Simulation summary

Formula	Symmetry	Case	Functional	Remark	Result
Ta₂Mo₂CN₃	P3m1, No. 156	neutral Mo monovacancy (next to 6 N), cell size N_atoms = 32	GGA-PBEsol	-	near-Fermi-level density of states (DOS, window half-width ≈ 0.4 eV) 0.280 states/eV per atom
ScIn₂AlN₄	Amm2, No. 38	neutral In monovacancy, cell size N_atoms = 32	r²SCAN	-	mean radial shift ⟨Δr⟩ of the defect's first neighbours (negative if inward) 0.158 Å; maximum atomic displacement in the host lattice 0.291 Å
Y₄CuIn	P2₁/m, No. 11	Sc-for-Y substitution (12-fold site), substitution level 1/16	PET-OMat-S (machine-learned potential)	-	substitution energy 0.2 eV
MgHgTe2	C2/c	-	GGA-PBEsol	-	enthalpy of formation -0.4 eV/atom
TaIrSi	P21/m	Ga substituting for Si (next to 5 Ir and 4 Ta), 1 in 12	r2SCAN+SOC	-	near-Fermi-level density of states (DOS, window half-width ≈ 0.4 eV) 0.370 states/eV per atom
Ba₂SrPt₇B₂	C2/m, No. 12	neutral B self-interstitial, 36-atom supercell, referenced to the pure elements	r2SCAN+rVV10	doubtful: it includes the strain energy of another functional's geometry	energy of formation 0.9 eV
MnAl₄	-	slab cut parallel to the (110) plane, ~9 Å thick ({210} of the parent cubic lattice), outermost Al replaced by Ga	GGA-PBEsol	-	magnetic moment per atom 0.4 μB/atom
Mg₂YAg	F-43m, No. 216	-	MS-PBEl	-	near-Fermi-level density of states (DOS, window half-width ≈ 0.4 eV) 0.583 states/eV per atom
Mg₂TiSiN₄	Pmn2₁, No. 31	As-for-N substitution (site 1 of 3), substitution level 1/16	DFT-LDA	doubtful: it includes the strain energy of another functional's geometry	substitution energy 4.5 eV
Pt9AuCu2	P4/mmm	neutral Pt vacancy (site 2 of 4), 48-atom cell	r²SCAN	-	mean radial shift ⟨Δr⟩ of the defect's first neighbours (negative if inward) -0.049 Å; maximum atomic displacement in the host lattice 0.072 Å
Sc₃As₂Se	Immm, No. 71	-	GGA-PBEsol	-	softest optical mode frequency at q = 0 (negative if unstable) 106.6 cm-1
SbI3Cl8	P-1	Se substituting for I (next to 2 I), 16.7% Se	HSE06@PBE	-	calculated gap between the highest occupied and lowest unoccupied levels 0.705 eV; total magnetic moment per cell 1 Bohr magnetons; maximum site-projected spin moment 0.167 Bohr magnetons
Hf₂ZrAgN	P4/mmm, No. 123	neutral antisite Hf on the Zr sublattice, 30-atom supercell, referenced to the pure elements	r2SCAN+SOC	doubtful: it includes the strain energy of another functional's geometry	energy of formation 0.1 eV
Al6BP7	R3m	neutral Al vacancy (site 6 of 6), 56-atom cell, from the pure elements	HSE	doubtful: it includes the strain energy of another functional's geometry	energy of formation 5.3 eV
Sc₃NiAu₂	P-3m1, No. 164	-	HISS	-	near-Fermi-level density of states (DOS, window half-width ≈ 0.4 eV) 0.495 states/eV per atom
Mg₄La₂IrCu	Amm2, No. 38	neutral O interstitial, 24-atom supercell, referenced to the pure elements	SevenNet-l3i5 (machine-learned potential)	-	energy of formation -4.6 eV